TiN(111) with a mixed O/OH termination (O:OH = 2:1) filling all sites of the next N layer, F atom (bonded to C; one of 6 alike) of intact adsorbed hexafluoroacetylacetone (enol), adsorbate coverage of 1.08 per nm²; RPBE ΔSCF on r2SCAN+rVV10 geometries (remark: its lab check passed, but had no case like this; an idealized termination; a bond of the surface opens); F 1s binding energy (referenced to the Fermi level, calibrated to one measured line) 687.85 eV